Within r²SCAN+D3(BJ), a neutral O interstitial in Sb4Se3 (R-3m) (28-atom cell, Se-rich) is found to have a defect formation energy of -1.01 eV.
A neutral Se monovacancy ($\mathrm{V_{Se}}$) (site 2 of 3) in Sn$_{2}$Pt$_{2}$S$_{5}$Se$_{3}$ (Pm, monoclinic) (24-atom simulation cell, with respect to the elemental phases) was studied in rVV10, where its defect formation energy equals 1.85 eV.